Calculated properties

Within TPSS, HfO6Pb2Zr (space group I4mm, tetragonal) is found to have a hole eff. mass (directional harmonic avg.) of 0.559 m0.

zhangpeishanite (BaClF) (-0.5% uniaxial strain parallel to [110]) was studied in PBE, where its hole eff. mass (directional harmonic avg.) equals 1.722 m0, its ΔE vs. the undeformed cell equals 0.096 meV/atom and its uniaxial stress (+ tensile, − compressive) equals -0.229 GPa.

Within LDA, yttrium chloride (space group R-3, rhombohedral) (external pressure of 1 GPa) is found to have a hole eff. mass (directional harmonic avg.) of 0.954 m0.

lead zirconate (space group Amm2, orthorhombic) (-2.4% uniaxial strain parallel to [100]) was studied in r2SCAN, where its hole eff. mass (directional harmonic avg.) equals 0.594 m0.

N2OTi2 (space group Cmc2_1, orthorhombic) (+2% uniaxial strain parallel to [100]) was studied in GLLB-SC (remark: doubtful), where its hole eff. mass (directional harmonic avg.) equals 2.352 m0.

Ga4TeSe3 (space group P3m1) (-0.5% biaxial strain in the (0001) plane) was studied in r2SCAN+rVV10, where its hole eff. mass (directional harmonic avg.) equals 0.224 m0.

berlinite AlPO4 (space group P3221) (at 10 GPa) was studied in RPBE (remark: doubtful), where its hole eff. mass (directional harmonic avg.) equals 4.707 m0.

AlB3N3P (space group Pmm2, orthorhombic) was studied in GFN1-xTB (tight binding) (remark: doubtful), where its hole eff. mass (directional harmonic avg.) equals 0.920 m0.

Within LDA, Ni2SiTeY2 (space group R3m, rhombohedral) is found to have a hole eff. mass (directional harmonic avg.) of 0.396 m0.

Within r2SCAN, ordered Cd0.5Zn0.5S (space group Ima2, orthorhombic) (-3% (100) biaxial strain) is found to have a hole eff. mass (directional harmonic avg.) of 0.436 m0, a ΔE vs. the undeformed cell of 14.47 meV/atom and a mean in-plane stress (negative in compression) of -3.271 GPa.

Within PBEsol, Sc4In2GaAlN8 (space group Cm) (+3% uniaxial strain along [010]) is found to have a hole eff. mass (directional harmonic avg.) of 0.566 m0, a ΔE vs. the undeformed cell of 9.597 meV/atom and a uniaxial stress (+ tensile, − compressive) of 9.293 GPa.

Within LDA, 3C-silicon carbide (space group F-43m, cubic) (uniaxial strain ∥ [001]: -1.5%, transverse dimensions constant) is found to have a hole eff. mass (directional harmonic avg.) of 0.506 m0. In the lab, unstrained SiC (3C, F-43m) shows a hole mass of 0.45 m_e.